{"formula": "VMo5Ge2", "sg": "P-4m2", "xc": "HSE06", "near-Fermi-level density of states (DOS, window half-width ≈ 0.2 eV) [states/eV per atom]": 0.402}
{"formula": "Mo2NbNi", "sg": "R-3m", "xc": "PBEsol+DMFT", "theoretical electronic band gap [eV]": 0.0}